interstitial H in amorphous Ga-Zn oxide (Ga:Zn = 1:1) (162-atom sample no. 7) was studied in HSE (remark: a learned potential made the glass; not checked against measurements; the RPA puts such levels lower in energy), where its E_c − E(+1/-1) between the ground-state sites of the two charge states (q = -1: hydride only) equals -0.22 eV and its E_C − ε(+1/-1) with each charge state at its lowest-energy site equals -0.22 eV.

Within r2SCAN+rVV10, a Pca2_1 ZrO2 (111) slab in vacuum (3 cation layers) (polar axis along c, bare slab, optimized in-plane lattice constants, areas and face labels from the as-cut cell and its polarization) (remark: not checked against measurements; the film left that phase as it relaxed, and what it became depends on the search) is found to have a mean cation Bader charge Q_B in cation layer 1 from the positively polarised surface of 2.67 e, a mean cation Bader charge Q_B in cation layer 2 from the positively polarised surface of 2.68 e and a mean cation Bader charge Q_B in cation layer 3 from the positively polarised surface of 2.67 e.

Al diffusion along the Σ17 (410)[001] symmetric tilt grain boundary in fcc Cu was studied in GGA-PBEsol (remark: the same calculation in r2SCAN missed its lab check), where its segregation energy relative to the most stable site in bulk Cu (negative = favourable) equals -0.23 eV.

Within r2SCAN+rVV10//rev-vdW-DF2, H2 adsorbed on Si-terminated IrSi(011) (axes b < a < c) (remark: the same calculation in rev-vdW-DF2 missed its lab check) is found to have an adsorption energy E_ads (negative = bound) of -0.07 eV.

Within r²SCAN, an In atom (bonded to 6 O; 3.20 Å from the defect) at an O vacancy holding two H (charge +2; as one H on metal and a hydroxyl; the missing O was bonded to 4 In and 1 Zn; nearest metals Zn at 2.0 Å, In at 2.3 Å, In at 2.6 Å, In at 2.7 Å and In at 2.8 Å) in amorphous In-Zn-O with In:Zn = 5:1 (remark: such values missed their lab check, which had only other elements; a learned potential made the glass) is found to have a ¹¹⁵In NQCC (C_Q) of -166 MHz and a quadrupole asymmetry parameter η of 0.26.

Within PBEsol on r2SCAN geometries, substitutional P on the N site at the (111) intrinsic stacking fault in gallium(III) nitride (GaN) in F-43m, no. 216 (defect charge of 0) (remark: not checked against measurements) is found to have a segregation energy at the site closest to the fault plane (negative = bound) of 0.067 eV and a segregation energy at the lowest-energy site near the fault (negative = bound) of -0.007 eV.

The reaction SiH2Cl2(g) → SiH2Cl* + Cl* (dissociative adsorption) at the two atoms of one dimer (bare Si and bare Si) on H-terminated Si0.25Ge0.75(001)-(2×1) apart from the reaction site (surface supercell of 2.51 nm²) was studied in HSE06-D3(BJ)//r2SCAN+rVV10 with a ωB97M-V cluster correction (remark: r2SCAN+rVV10 missed its lab check on barriers; one random arrangement of the alloy), where its activation barrier from the adsorbed state equals 0.17 eV, its E_TS relative to separated reactants equals -0.40 eV, its ΔE‡_rev equals 2.06 eV and its overall barrier height, largest energy difference between any state and a later, higher one equals 0.17 eV.

Within PBE0-D3(BJ)//ωB97X-D3(BJ), the reactant complex of the gas-phase protolysis ZnCl2 + H2O2 → Zn(OOH)Cl + HCl (singlet) (remark: not checked against measurements) is found to have a H(298 K) − ΣH(free reactants, 298 K) of -56.3 kJ mol⁻¹.

Within r2SCAN+rVV10 on rescaled rev-vdW-DF2 geometries, one Pt atom filling a single Ni vacancy 4.2 Å beneath the Al/Ni-terminated (110) facet of NiAl (remark: the same calculation in rev-vdW-DF2 missed its lab check on pure metals) is found to have an E_f(Pt_Ni) vs. solid Pt and FM bulk Ni of -0.53 eV.

carborundum (SiC) in P63mc, no. 186 (4H, (11-20)[0001] shear, all other stress components relaxed) was studied in RPBE, where its true (Cauchy) shear stress when sheared by 21% equals 29.5 GPa, its true (Cauchy) shear stress when sheared by 24.5% equals 33.1 GPa, its true (Cauchy) shear stress when sheared by 28% equals 35.9 GPa and its true (Cauchy) shear stress when sheared by 31.5% equals 38.3 GPa.

Within r2SCAN with semicore states, the 12 In atoms in amorphous In-Ga-O with In:Ga = 1:5 (defect-free quenched configuration #2) (remark: such values missed their lab check, which had only other elements; a learned potential made the glass) is found to have a mean absolute C_Q(¹¹⁵In) (all sites) of 253 MHz, a mean absolute value of C_Q (e²qQ/h) for ¹¹⁵In in the 3 InO5 polyhedra of 254 MHz and a mean absolute value of C_Q (e²qQ/h) for ¹¹⁵In in the 9 InO6 polyhedra of 253 MHz.

The B–vacancy complex in cobalt metal (Co) in P63/mmc, no. 194 (FM order, CN(B–Co) = 12) was studied in RPBE (remark: rough, from a coarse k-mesh), where its V_rel equals -6.0 Å³.

Within PBEsol on HSE06 geometries, F in an interstitial position in indium gallium zinc oxide (InGaZnO4) in P2/m, no. 10 (Ga and Zn ordered in rows, charge +2, spin 3/2, about Cs symmetry, nucleus: In with 6 O at 2.14 to 2.25 Å, 6.61 Å from the atom with the most spin, mean of 2 alike) (remark: the isotropic part lacks core polarization) is found to have a ¹¹⁵In isotropic hyperfine constant of -4.74 MHz and an axial hyperfine parameter b for indium-115 (with A∥ = a + 2b) of 0.09 MHz.

Within PBEsol on HSE06 geometries, an O vacancy (charge 0; 2.7 Å into the amorphous SiO2 from the SiO2/HfO2 interface nearest the channel's upper face; nearest its centre are Si at 1.3 Å, Si at 1.4 Å and O at 2.2 Å) in a stack of HfO2/SiO2/Si(001) (remark: atoms' shifts narrowly missed their lab check; one small model of the interface) is found to have an initial-state O 1s XPS shift produced by the defect at a single atomic site 3.8 Å from its center of 0.01 eV, an initial-state O 1s XPS shift produced by the defect at a single atomic site 3.9 Å from its center of -0.05 eV, an initial-state Si 2p XPS shift produced by the defect at a single atomic site 4.1 Å from its center of 0.03 eV and an initial-state O 1s XPS shift produced by the defect at a single atomic site 4.1 Å from its center of 0.02 eV.

The recoil ejection of Al from the surface of clean Al(100) surface (kick 25° from the outward normal at a random open azimuth to the Al atom, which has 8 Al-Al bonds to the surface and is outermost, 1.27 nm² cell at 0 K, one trajectory after a recoil of 5.666 eV) was studied in r2SCAN molecular dynamics, where its E_kin,⊥ of the Al atom at 77.48 fs equals 1.33 eV, its E_kin,⊥ of the Al atom at 95.29 fs equals 0.84 eV, its E_kin,⊥ of the Al atom at 117.26 fs equals 0.53 eV and its E_kin,⊥ of the Al atom at 145.65 fs equals 0.37 eV.

F in an interstitial position in tantalum metal (Ta) in Im-3m, no. 229 was studied in RPBE (remark: not checked against measurements), where its formation energy above that of the most favorable F site equals 0.00 eV.

Within r2SCAN on r2SCAN+rVV10 geometries, intact adsorbed AlMe2(OiPr) on clean TiN(100) (surface coverage 0.86 nm⁻²) is found to have a work function after adsorption of 2.66 eV.

A complex of Si-site P and a N vacancy defect in β-trisilicon tetranitride in P63/m, no. 176 (charge +2, on the N site with 3 Si at 1.73 to 1.74 Å, atom: N with 1 P at 1.72 Å and 2 Si at 1.77 to 1.80 Å, 1.7 Å from the defect) was studied in r2SCAN ΔSCF (remark: such values missed their lab check), where its N 1s core-level shift relative to the same site in the perfect crystal equals 1.43 eV, its N 1s core-level binding energy shift relative to the average over N sites in the perfect crystal equals 1.54 eV, its initial-state component of the nitrogen 1s XPS chemical shift, referenced to the same crystallographic site in the defect-free host equals 1.75 eV and its final-state contribution to the N 1s core-level shift relative to the same site in the perfect crystal equals -0.32 eV.

Within r2SCAN+rVV10, the band of the antisymmetric C-H stretch of CH3 bonded to N (the 2nd highest in wavenumber of 3 such; 4 modes per cell) at the reacting site after the step O-H* + Hf(NEtMe)4 → O-Hf(NEtMe)3* + HNEtMe on α-cristobalite SiO2(101) with 4.9 single silanols per nm² (1.6 nm² cell) (remark: the product may have lower forms) is found to have a bond length averaged over the stretching bonds of 1.098 Å and a Cartesian spring constant between the bonded atoms along the internuclear axis of 28.4 eV/Å².

Within rev-vdW-DF2, BH on Mo(110) with 8.0 preadsorbed O atoms per nm² (A = 1.12 nm²) is found to have a shortest interfacial B–Mo bond, adsorbate B to surface Mo of 2.16 Å and a B-H bond length of the adsorbed species of 1.21 Å.

Al-site Cu in zinc-blende aluminium phosphide in F-43m, no. 216 (defect charge of -2) was studied in r²SCAN, where its Cu off-site displacement Δr equals 0.00 Å.

Within B2GP-PLYP-D3(BJ)//ωB97X-D3(BJ), the gas-phase dissociative ionization e⁻ + HfCp2Br → HfCpBr + Cp⁺ + 2 e⁻ (remark: not checked against measurements; a ground state's spin is unsure) is found to have a thermodynamic threshold energy at 0 K of 12.98 eV.

Within transition-state theory on HSE06-D3(BJ)//r2SCAN+rVV10, the reaction Si3H8(g) + H* → Si2H5* + SiH4(g) (exchange with a surface group; the molecule's Si atom gives one of its own H atoms to the leaving group, and takes the surface's) at a surface Si atom that is rebonded to a step on H-covered Si(001)-2×1 with rebonded SB steps (4.73 nm² cell) (remark: not checked against measurements) is found to have a common logarithm of the barrier-crossing frequency per free site, in s⁻¹, from the gas at 1 Torr and 400 °C of -7.5, a common logarithm of the barrier-crossing frequency per free site, in s⁻¹, from the gas at 1 Torr and 600 °C of -5.4, a common logarithm of the barrier-crossing frequency per free site, in s⁻¹, from the gas at 1 Torr and 800 °C of -4.1, a common logarithm of the barrier-crossing frequency per free site, in s⁻¹, from the gas at 1 Torr and 1000 °C of -3.1, a base-10 logarithm of the rate constant (s⁻¹) at 400 °C, with the adsorbed state as the initial state of -0.5 and a base-10 logarithm of the rate constant (s⁻¹) at 600 °C, with the adsorbed state as the initial state of 2.4.

Within optB88-vdW//rev-vdW-DF2, IrO(hexafluoroacetylacetonato) on the (111) surface of iridium (hfac: hexafluoroacetylacetonate) (remark: the same calculation in rev-vdW-DF2 missed its lab check) is found to have a formation energy relative to Ir(s), H2O(g), CH4(g), HF(g) and H2(g) of 9.97 eV.